Computed values

Si(001)-2×1 surface terminated by a top layer of Ge, otherwise free of adsorbates, reaction C3H7* → H* + C3H6(g) (β-hydride elimination; the group's β H atom goes to a surface Ge atom that is two bonds from its site) at the two atoms of one dimer (Ge-C3H7 and Ge-H), 2.36 nm² cell by r²SCAN+rVV10 (remark: a state with two lone dangling bonds may have a lower, spin-polarized form; its k-points omit Γ, so the gap may be too wide) → energy of the slab's highest occupied state with respect to vacuum after reaction and desorption of any gaseous byproduct -5.23 eV, E_LUMO − E_vac of the slab after reaction, with any gaseous byproduct removed -4.43 eV
exchange reaction SiHCl3(g) + In(CH3)3(g) → SiCl3CH3(g) + InH(CH3)2(g) by ωB97X-D3(BJ) → r(Si–H) of the reacting bond in the first reactant 1.47 Å, Mayer bond order of the first reactant's reacting silicon–hydrogen bond 0.94, first reactant's Hirshfeld charge on silicon 0.35 e, length of the indium–carbon bond that reacts in the second reactant 2.15 Å, Mayer bond index for the In-C bond that reacts in the second reactant 1.03, indium partial charge in reactant 2 (Hirshfeld scheme) 0.60 e
one V atom on suspended single-layer 1H-MoSe2 containing one Mo vacancy by rev-vdW-DF2 on r²SCAN+rVV10 geometries (remark: the same calculation in r2SCAN+rVV10 missed its lab check) → adsorption energy at the most stable site, relative to the isolated atom (positive = bound) 11.22 eV, ETS − E_free atom for penetration through the sheet -5.16 eV, lowest-energy-site energy with respect to an adatom on the pristine monolayer -9.05 eV, ETS for penetration vs. adatom on the pristine sheet -3.00 eV
substitutional gallium (Ga_Al) near the interface in an amorphous Al2O3-on-InGa3Zn2O8 stack, both layers amorphous, 5.1 Å into the amorphous Al2O3 from interface 1, at a site bonded to 6 O by HSE06 hybrid DFT (remark: one site in one model) → net spin magnetic moment in charge state +1 1 μB, nearest-neighbour distance of the Ga atom (Ga–O), q = +1 1.859 Å, IAO-based partial atomic charge on Ga at total charge +1 1.16 e, largest atomic Hirshfeld spin population, on O, charge state +1 0.63 μB